First-principles data

Calculations on a Si vacancy near the interface of SiO2 on 4H-SiC(11-20) (4-fold C-coordinated site in 4H-SiC, 3.8 Å away from interface 2) with r2SCAN (remark: one site in one model; a metastable level in HSE06; the defect moves or rebonds away from this site; the same calculation in HSE06 missed its lab check) yield a thermodynamic charge-state transition energy (+1/-1) measured from the valence band top of 4H-SiC of 1.42 eV.